## SnY$_2$CaO$_6$ (R$\bar{3}$), recoil-free γ-ray resonance absorption by tin-119
r2SCAN results
isomer shift (IS) at the Sn site relative to CaSnO$_3$ or SnO$_2$: 0.11 mm/s
Mössbauer quadrupole splitting of tin: 0.41 mm/s
tin electric field gradient (V$_{zz}$): -4.95 ×10²¹ V/m²
EFG asymmetry parameter η at the Sn site: 0.00

## SnZrTe$_3$ (Pnma), recoil-free γ-ray resonance absorption by tin-119
r2SCAN+rVV10 results
isomer shift (IS) at the Sn site relative to CaSnO$_3$ or SnO$_2$: 3.26 mm/s
Mössbauer quadrupole splitting of tin: 0.64 mm/s
tin electric field gradient (V$_{zz}$): -7.19 ×10²¹ V/m²
EFG asymmetry parameter η at the Sn site: 0.67

## SnAs$_2$Te$_4$ (R$\bar{3}$m), recoil-free γ-ray resonance absorption by tin-119
r2SCAN+rVV10 results
isomer shift (IS) at the Sn site relative to CaSnO$_3$ or SnO$_2$: 3.32 mm/s
Mössbauer quadrupole splitting of tin: 0.00 mm/s
tin electric field gradient (V$_{zz}$): 0.008 ×10²¹ V/m²
EFG asymmetry parameter η at the Sn site: 0.00

## MgAu14Sn (Amm2), 119Sn Mössbauer spectrum
r2SCAN results
isomer shift (IS) at the Sn site relative to CaSnO$_3$ or SnO$_2$: 2.03 mm/s
Mössbauer quadrupole splitting of tin: 0.67 mm/s
tin electric field gradient (V$_{zz}$): -8.03 ×10²¹ V/m²
EFG asymmetry parameter η at the Sn site: 0.01

## SnLa$_8$Sb$_3$Te$_4$ (R$\bar{3}$m), recoil-free γ-ray resonance absorption by tin-119
r2SCAN+rVV10 results
isomer shift (IS) at the Sn site relative to CaSnO$_3$ or SnO$_2$: 1.96 mm/s
Mössbauer quadrupole splitting of tin: -0.10 mm/s
tin electric field gradient (V$_{zz}$): 1.19 ×10²¹ V/m²
EFG asymmetry parameter η at the Sn site: 0.00

## SnCa$_3$ (P6$_3$/mmc), recoil-free γ-ray resonance absorption by tin-119
r2SCAN results
isomer shift (IS) at the Sn site relative to CaSnO$_3$ or SnO$_2$: 1.73 mm/s
Mössbauer quadrupole splitting of tin: 0.16 mm/s
tin electric field gradient (V$_{zz}$): -1.92 ×10²¹ V/m²
EFG asymmetry parameter η at the Sn site: 0.00

## SnAuMg$_4$ (Pnma), recoil-free γ-ray resonance absorption by tin-119
r2SCAN results
isomer shift (IS) at the Sn site relative to CaSnO$_3$ or SnO$_2$: 2.15 mm/s
Mössbauer quadrupole splitting of tin: -1.68 mm/s
tin electric field gradient (V$_{zz}$): 19.7 ×10²¹ V/m²
EFG asymmetry parameter η at the Sn site: 0.40

## SnRb$_2$I$_5$ (Cm), recoil-free γ-ray resonance absorption by tin-119
r2SCAN+rVV10 results
isomer shift (IS) at the Sn site relative to CaSnO$_3$ or SnO$_2$: 2.99 mm/s
Mössbauer quadrupole splitting of tin: 0.41 mm/s
tin electric field gradient (V$_{zz}$): -4.82 ×10²¹ V/m²
EFG asymmetry parameter η at the Sn site: 0.38

## Sn4TeSe4 (I4/m), 119Sn Mössbauer spectrum
r2SCAN+rVV10 results
isomer shift (IS) at the Sn site relative to CaSnO$_3$ or SnO$_2$: 3.08 mm/s
Mössbauer quadrupole splitting of tin: -0.35 mm/s
tin electric field gradient (V$_{zz}$): 3.99 ×10²¹ V/m²
EFG asymmetry parameter η at the Sn site: 0.64

## Cs$_3$Sn$_2$S$_2$O$_8$Cl$_3$ (C2/m), recoil-free γ-ray resonance absorption by tin-119
r2SCAN results
isomer shift (IS) at the Sn site relative to CaSnO$_3$ or SnO$_2$: 3.54 mm/s
Mössbauer quadrupole splitting of tin: 1.54 mm/s
tin electric field gradient (V$_{zz}$): -18.5 ×10²¹ V/m²
EFG asymmetry parameter η at the Sn site: 0.17

## SnAg$_3$ (Fm$\bar{3}$m), recoil-free γ-ray resonance absorption by tin-119
r2SCAN results
isomer shift (IS) at the Sn site relative to CaSnO$_3$ or SnO$_2$: 2.17 mm/s
Mössbauer quadrupole splitting of tin: 0.00 mm/s

## TlSnSe3 (P-1), 119Sn Mössbauer spectrum
r2SCAN+rVV10 results
isomer shift (IS) at the Sn site relative to CaSnO$_3$ or SnO$_2$: 1.54 mm/s
Mössbauer quadrupole splitting of tin: 0.31 mm/s
tin electric field gradient (V$_{zz}$): 3.28 ×10²¹ V/m²
EFG asymmetry parameter η at the Sn site: 0.99